formula, case, theory, remark, WF of the uncoated surface [eV]
bare Cu(111) surface, "ordered monolayer of the sulfonic acid C18H38O3S (R-SO3H → RSO3* + ½ H2, R = octadecyl), 4.55 molecules per nm², 1 per cell", optB88-vdW on rev-vdW-DF2 geometries, not checked against measurements; noisy by about 0.05 eV, 5.07
bare Mo(110) surface, "ordered monolayer of the phosphonic acid C11H25O3P (R-PO(OH)2 → RPO3H* + ½ H2, R = undecyl), 4.77 molecules per nm², 1 per cell", optB88-vdW on rev-vdW-DF2 geometries, not checked against measurements; noisy by about 0.05 eV, 4.85
bare Co(0001), "ordered monolayer of the amine C12H27N (R-NH2 → RNH2*, R = dodecyl), 5.44 molecules per nm², 2 per cell", optB88-vdW on rev-vdW-DF2 geometries, not checked against measurements; noisy by about 0.05 eV, 5.24
bare Ru(0001), "ordered monolayer of the alcohol C18H38O (R-OH → RO* + ½ H2, R = octadecyl), 3.97 molecules per nm², 1 per cell", optB88-vdW on rev-vdW-DF2 geometries, not checked against measurements; noisy by about 0.05 eV, 5.32